DFT results

- MgTiRh4Zn2 in #123, P4/mmm ordering, 67% unlike pairs: N12 (remark: doubtful: it includes the strain energy of another functional's geometry) configurational energy relative to the ordered P4/mmm structure containing 100% unlike pairs 1.156 meV/atom